- K2W2O7 (P21/c): r²SCAN density 5.78 g/cm³, energy above competing phases -20 meV/atom, cohesive energy 5.81 eV/atom
- Zr2AuSb3 (P-4m2): r²SCAN+rVV10 density 9.03 g/cm³, energy above competing phases 23 meV/atom, cohesive energy 4.66 eV/atom, states at Fermi level 0.51 per eV per atom
- LiLaCuGe2 (I-4m2): r²SCAN shear modulus 57 GPa, Young's modulus 138 GPa
- AgAlTeSe (Cc): HSE calculated band gap 2.1 eV
- SmNiIn (P-62m): r²SCAN bulk modulus 88 GPa
- TaMo2 (I4/mmm): r²SCAN density 12.64 g/cm³, energy above competing phases -7 meV/atom, cohesive energy 6.59 eV/atom, states at Fermi level 0.37 per eV per atom
- TiRuGa (I4mm), no spin: r²SCAN density 8.33 g/cm³, cohesive energy 5.17 eV/atom, states at Fermi level 1.621 per eV per atom
- Ag2BeSiTe4 (I-4): r²SCAN electronic permittivity by r2SCAN 9.07